- glassy HfSiO<sub>4</sub>, reaction Si-O + NH3 → Si-NH2 + H-O of one molecule with one Si-O bond, at one 1.59 Å bond picked for a low product, with the attacked Si bonded to 4 O, and the leaving O to 1 Si and 1 Hf at an angle of 103° to the bond, at the transition state: r²SCAN+rVV10 (remark: a learned potential made the glass; the highest of 2 saddles) Bader charge on the attacked Si atom 3.22 e, AIM charge on the departing oxygen atom -1.40 e, Bader charge of the molecule-derived N -1.55 e, AIM charge on the hydrogen atom being transferred 0.60 e